DFT results

MgZnO2 in space group Pmc2₁ doped to 1.3×10²¹ cm⁻³ with H on the O sublattice (3.12% of sites), ordered alloy, periodic array of neutral dopants, site beside 2 Mg and 2 Zn, at the undoped r2SCAN lattice, site symmetry m, no spin-orbit coupling
functional: TASK on r²SCAN geometries
remark: not checked against measurements; another form is close in energy, and other methods may prefer it
band-unfolding weight on the Fermi surface: 69 %
fraction of the band's weight on hydrogen at the Fermi surface: 0.9 %
replaced-atom character of the undoped band at the Fermi surface: 2.1 %

Zn-site-doped ZnO (P63mc, [Bi]/([Bi]+[Zn]) = 6.25%, N_Bi = 2.6×10²¹ cm⁻³), periodic array of neutral dopants, at the undoped r2SCAN lattice, no spin-orbit coupling
functional: HSE06 on r²SCAN geometries
remark: not checked against measurements
band-unfolding weight on the Fermi surface: 53 %
fraction of the band's weight on bismuth at the Fermi surface: 17 %
replaced-atom character of the undoped band at the Fermi surface: 2.7 %